Simulation summary

[the Bethe-Salpeter equation (on r²SCAN's bands)] GaAlN₂ (P3m1): BSE binding energy of the lowest singlet exciton = 0.143 eV, energy of the first bright exciton relative to the lowest singlet exciton = 0.000 meV, energy difference ΔE between the first non-dark singlet state and the lowest singlet state = 0.000 meV
[the Bethe-Salpeter equation (on r²SCAN's bands)] Zn₆SiO₈ (P-42m): BSE binding energy of the lowest singlet exciton = 0.344 eV, energy of the first bright exciton relative to the lowest singlet exciton = 0.000 meV
[the Bethe-Salpeter equation (on r²SCAN's bands)] Cs₂KSbCl₆ (Fm-3m): BSE binding energy of the lowest singlet exciton = 1.047 eV, energy of the first bright exciton relative to the lowest singlet exciton = 0.000 meV, total oscillator strength of the lowest bright exciton = 2.69 per nm³, f_osc (first bright exciton, optimal polarization) = 2.7 per nm³, singlet–triplet energy gap ΔEST = 1071.3 meV
[the Bethe-Salpeter equation (on r²SCAN's bands)] K2AgVS4 (Fddd): BSE binding energy of the lowest singlet exciton = 0.949 eV, energy of the first bright exciton relative to the lowest singlet exciton = 269 meV, energy difference ΔE between the first non-dark singlet state and the lowest singlet state = 235 meV, total oscillator strength of the lowest bright exciton = 0.12 per nm³, f_osc (first bright exciton, optimal polarization) = 0.4 per nm³, singlet–triplet energy gap ΔEST = 148.3 meV
[the Bethe-Salpeter equation (on r²SCAN's bands)] CdBrF (R-3m): BSE binding energy of the lowest singlet exciton = 0.367 eV, energy of the first bright exciton relative to the lowest singlet exciton = 0.000 meV
[the Bethe-Salpeter equation (on r²SCAN's bands)] zavaritskite (BiOF): BSE binding energy of the lowest singlet exciton = 0.285 eV, energy of the first bright exciton relative to the lowest singlet exciton = 241 meV, singlet–triplet energy gap ΔEST = 52.3 meV
[the Bethe-Salpeter equation (on r²SCAN's bands)] CsTaB2O6 (Pmn21): BSE binding energy of the lowest singlet exciton = 0.951 eV, energy of the first bright exciton relative to the lowest singlet exciton = 200 meV, energy difference ΔE between the first non-dark singlet state and the lowest singlet state = 23 meV, total oscillator strength of the lowest bright exciton = 0.32 per nm³, f_osc (first bright exciton, optimal polarization) = 1.0 per nm³, singlet–triplet energy gap ΔEST = 236.0 meV
[the Bethe-Salpeter equation (on r²SCAN's bands)] RbMgSF (P6₃mc): BSE binding energy of the lowest singlet exciton = 0.620 eV, energy of the first bright exciton relative to the lowest singlet exciton = 0.000 meV, energy difference ΔE between the first non-dark singlet state and the lowest singlet state = 0.000 meV, total oscillator strength of the lowest bright exciton = 4.16 per nm³, f_osc (first bright exciton, optimal polarization) = 6.2 per nm³, singlet–triplet energy gap ΔEST = 105.8 meV
[the Bethe-Salpeter equation (on r²SCAN's bands)] K2TiSe2S (C2/c): BSE binding energy of the lowest singlet exciton = 0.597 eV, energy of the first bright exciton relative to the lowest singlet exciton = 0.000 meV, energy difference ΔE between the first non-dark singlet state and the lowest singlet state = 0.000 meV, singlet–triplet energy gap ΔEST = 84.2 meV
[the Bethe-Salpeter equation (on r²SCAN's bands)] Cs2TlInCl6 (P21/c), gap: HSE06: BSE binding energy of the lowest singlet exciton = 0.732 eV
[the Bethe-Salpeter equation (on r²SCAN's bands)] NaNbO₂ (P-6m2): BSE binding energy of the lowest singlet exciton = 0.219 eV, energy of the first bright exciton relative to the lowest singlet exciton = 0.000 meV, energy difference ΔE between the first non-dark singlet state and the lowest singlet state = 0.000 meV, total oscillator strength of the lowest bright exciton = 2.23 per nm³, f_osc (first bright exciton, optimal polarization) = 3.3 per nm³, singlet–triplet energy gap ΔEST = 77.6 meV
[the Bethe-Salpeter equation (on r²SCAN's bands)] Tl₂TiCl₆ (Fm-3m): BSE binding energy of the lowest singlet exciton = 1.110 eV, energy of the first bright exciton relative to the lowest singlet exciton = 302 meV, total oscillator strength of the lowest bright exciton = 1.28 per nm³, singlet–triplet energy gap ΔEST = 158.7 meV
[the Bethe-Salpeter equation (on r²SCAN's bands)] CaH₄P₂O₈ (P-1), gap: G0W0: BSE binding energy of the lowest singlet exciton = 1.087 eV, energy difference ΔE between the first non-dark singlet state and the lowest singlet state = 0.000 meV, singlet–triplet energy gap ΔEST = 135.0 meV
[the Bethe-Salpeter equation (on r²SCAN's bands)] NaCl-type SrS: BSE binding energy of the lowest singlet exciton = 0.334 eV, energy of the first bright exciton relative to the lowest singlet exciton = 26 meV, total oscillator strength of the lowest bright exciton = 4.08 per nm³, f_osc (first bright exciton, optimal polarization) = 4.1 per nm³, singlet–triplet energy gap ΔEST = 67.4 meV
[the Bethe-Salpeter equation (on r²SCAN's bands)] YAu2Cl7 (P1): BSE binding energy of the lowest singlet exciton = 1.222 eV, singlet–triplet energy gap ΔEST = 170.2 meV
[the Bethe-Salpeter equation (on r²SCAN's bands)] K2In2Al3F13 (C2/m): BSE binding energy of the lowest singlet exciton = 0.807 eV, energy of the first bright exciton relative to the lowest singlet exciton = 0.000 meV, energy difference ΔE between the first non-dark singlet state and the lowest singlet state = 0.000 meV, total oscillator strength of the lowest bright exciton = 3.04 per nm³, f_osc (first bright exciton, optimal polarization) = 9.1 per nm³, singlet–triplet energy gap ΔEST = 499.7 meV